First-principles data

Compound; Symmetry; System; Functional; Remark; Result
Ge4Se3S; P-1; N on S's site, an ordered alloy; DD-RSH-CAM; "may be too deep; a lower state may be missing; this method missed its lab check"; "trap level E_t − E_v (0/1-) 0.17 eV; trap depth E_c − E_t (0/1-) 1.24 eV"
tetragonal PbTiO3; P4mm; Cd on Ti's site; HSE06; the host's gap is unsure; "trap level E_t − E_v (0/2-) 0.30 eV; trap depth E_c − E_t (0/2-) 2.82 eV"
α-alumina; -; tungsten interstitial defect, N↑ − N↓ equivalent to 1 μB at q = +5 and 0 μB at q = +4; r2SCAN; "one charge is never the lowest (negative U); the same atoms are lower as another defect; it has rearranged away from the named sites; an unsure charge correction; this method missed its lab check"; "trap level E_t − E_v (5+/4+) 1.93 eV; trap depth E_c − E_t (5+/4+) 5.22 eV"
rhombohedral perovskite lanthanum aluminate; -; substitutional erbium impurity at the aluminum site; HSE06; "r2SCAN misplaces the host's 4f levels; the host's gap may be too narrow"; "trap level E_t − E_v (1+/0) 0.32 eV; trap depth E_c − E_t (1+/0) 5.16 eV"
diamond cubic silicon; #227; complex formed by a sulfur substitutional and a tin substitutional, lowest-energy configuration for each charge state; DD-r2SCAN; -; "trap level E_t − E_v (2+/1+) 0.51 eV; pressure coefficient of the (+2/+1) charge transition level with respect to the valence band edge -2 meV/GPa; linear pressure coefficient of E_CBM − ε(+2/+1) -15 meV/GPa"
rutile titanium dioxide; -; substitutional copper impurity at the titanium site, M_tot = 5 μ_B at q = +2, M_tot = 4 μ_B at q = +1, metastable state at q = +1; DD-r2SCAN; "the same atoms are lower as another defect; depends on the cell's size; the host itself traps this carrier about as well"; "trap level E_t − E_v (2+/1+) 0.44 eV; trap depth E_c − E_t (2+/1+) 3.04 eV"
an extra Ni atom in amorphous Hf2Si2O5N2; -; mean over cells' lowest sites; r2SCAN+rVV10 on r2SCAN geometries; "not checked against measurements; a learned potential made the glass; charge or spin leaves the guest in some cells; inside a band"; trap level E_t − E_v (3+/2+) -0.16 eV
isolated Ag atom dissolved in bond-switching-generated amorphous SiO2 of standard density; -; cell average, taking the minimum-energy configuration from each cell; HSE06 on r2SCAN geometries; "not checked against measurements; the glass is a bond-switching model"; "trap level E_t − E_v (1+/0) 4.90 eV; trap level E_t − E_v (0/1-) 5.85 eV"
isolated Ir atom dissolved in compacted a-SiO2; -; cell average, taking the minimum-energy configuration from each cell; HSE06 on r2SCAN geometries; "not checked against measurements; the glass is a bond-switching model"; "trap level E_t − E_v (3+/2+) 0.84 eV; trap level E_t − E_v (2+/1+) 2.69 eV; trap level E_t − E_v (1+/0) 3.13 eV; trap level E_t − E_v (0/1-) 4.83 eV"
4H-silicon carbide; #186; complex formed by a carbon self-interstitial and an oxygen interstitial defect, N↑ − N↓ equivalent to 0 μB at q = +2 and 1 μB at q = +1; DD-r2SCAN; -; "trap level E_t − E_v (2+/1+) 1.21 eV; trap depth E_c − E_t (2+/1+) 2.29 eV"
paratellurite (tellurium dioxide); -; substitutional silver impurity at the tellurium site; G0W0 from r2SCAN + r2SCAN relaxation energies; "less sure for a partly filled d or f shell; the host's gap may be too narrow; not converged with the cell's size; not checked against measurements"; "trap level E_t − E_v (1-/2-) 1.50 eV; trap level E_t − E_v (2-/3-) 1.98 eV"
tetragonal barium titanate; #99; substitutional lead impurity at the titanium site; HSE06; "the perfect host is probably unstable at 0 K; spin-orbit coupling matters here, and is left out; the host's gap is unsure"; "trap level E_t − E_v (0/2-) 2.49 eV; trap depth E_c − E_t (0/2-) 0.86 eV"
cubic Sc2O3; Ia-3; Li on Sc's site, on the 8a site with 6 O neighbours at a mean 2.12 Å; HSE06; the host's gap may be too narrow; "trap level E_t − E_v (2+/2-) 1.16 eV; trap depth E_c − E_t (2+/2-) 4.55 eV"
O_i in a-In-Ga-O (In:Ga = 1:1); -; at a site where it relaxes in charge state 0 to a peroxide ion, with O–In bonds of 2.26, 2.31 and 2.41 Å on one O and 2.16 and 2.30 Å on the other; HSE06 (relaxed in HSE06); "a learned potential made the glass; not checked against measurements, and a related check on crystals missed; one site in one model"; trap level E_t − E_v (0/2-) 1.50 eV
orthorhombic yttrium fluoride; #62; substitutional hydrogen impurity at the fluorine site, Wyckoff site 8d, coordinated by 3 Y and 8 F at an average distance of 2.55 Å; r2SCAN with HSE06 band edges; "the carriers may be the host's own; a charge may not be stable; the host's gap may be too narrow; the carriers probably lie mostly on the host's atoms"; "trap level E_t − E_v (0/1-) 9.42 eV; trap depth E_c − E_t (0/1-) 0.84 eV; trap level E_t − E_v (1-/2-) 9.43 eV; trap depth E_c − E_t (1-/2-) 0.83 eV"
YAG (YAG); #230; substitutional copper impurity at the aluminum site, substitutional site 16a, coordination number 6 with O ligands, mean bond length at the site 1.92 Å; r2SCAN with HSE06 band edges; "less sure for a partly filled d or f shell; the carriers may be the host's own; a charge may not be stable; the host's gap may be too narrow; this method missed its lab check"; "trap level E_t − E_v (2+/1+) 0.57 eV; trap depth E_c − E_t (2+/1+) 5.68 eV"
2H-molybdenum ditelluride; #194; substitutional iron impurity at the molybdenum site; r2SCAN+rVV10 with HSE06 band edges; "less sure for a partly filled d or f shell; this method missed its lab check"; "trap level E_t − E_v (1+/0) 0.40 eV; trap depth E_c − E_t (1+/0) 0.79 eV; trap level E_t − E_v (0/1-) 0.76 eV; trap depth E_c − E_t (0/1-) 0.43 eV"
substitutional P on the W site in freestanding 2H-WS2 monolayer; -; -; r2SCAN+rVV10 + spin-orbit coupling; such values missed their lab check; "trap level E_t − E_v (1+/0) -0.14 eV; trap depth E_c − E_t (1+/0) 1.85 eV; charge-state transition energy E(+1/0) on the absolute vacuum scale -5.86 eV; trap level E_t − E_v (0/1-) 0.83 eV; trap depth E_c − E_t (0/1-) 0.88 eV; charge-state transition energy E(0/-1) on the absolute vacuum scale -4.89 eV"
diamond-cubic germanium; -; sulfur–vacancy pair, N↑ − N↓ equivalent to 0 μB at q = 0 and 1 μB at q = -1; DD-r2SCAN; "the spin is unsure; depends on the cell's size"; "trap level E_t − E_v (0/1-) 0.22 eV; trap depth E_c − E_t (0/1-) 0.48 eV"
wurtzite gallium nitride; #186; complex formed by a substitutional beryllium impurity at the gallium site and a substitutional phosphorus impurity at the nitrogen site, lowest-energy configuration for each charge state; DD-r2SCAN; not checked against measurements; "trap level E_t − E_v (1+/0) 0.88 eV; pressure coefficient of the (+1/0) charge transition level with respect to the valence band edge -6 meV/GPa; linear pressure coefficient of E_CBM − ε(+1/0) 43 meV/GPa"
an extra Co atom in amorphous Zr2Al2O7; -; mean over cells' lowest sites; r2SCAN+rVV10 on r2SCAN geometries; "not checked against measurements; a learned potential made the glass; charge or spin leaves the guest in some cells"; "trap level E_t − E_v (1+/0) 3.52 eV; trap level E_t − E_v (0/1-) 3.58 eV"
wurtzite aluminum nitride; #186; complex formed by a substitutional carbon impurity at the nitrogen site and a substitutional zirconium impurity at the aluminum site, lowest-energy configuration for each charge state; r2SCAN; "one charge would lose its carrier to a band; not checked against measurements"; "trap level E_t − E_v (0/1-) 4.91 eV; pressure coefficient of the (0/-1) charge transition level with respect to the valence band edge 10 meV/GPa; linear pressure coefficient of E_CBM − ε(0/-1) 33 meV/GPa"
zircon-type ZrSiO4; -; substitutional potassium impurity at the silicon site; G0W0 from r2SCAN + r2SCAN relaxation energies; "the host's gap may be too narrow; the carriers probably lie mostly on the host's atoms; not converged with the cell's size; not checked against measurements"; "trap level E_t − E_v (2+/1+) 1.69 eV; trap level E_t − E_v (1+/0) 2.85 eV; trap level E_t − E_v (0/1-) 2.49 eV"
MgZnO2 (magnesium zinc oxide); #26; substitutional boron impurity at the oxygen site, ordered alloy, substitution at a 2a site surrounded by 2 magnesium and 2 zinc atoms, on average 1.98 Å away; r2SCAN with HSE06 band edges; "an unsure finite-size correction; the host's gap may be too narrow"; "trap level E_t − E_v (3+/2+) 2.33 eV; trap depth E_c − E_t (3+/2+) 1.54 eV"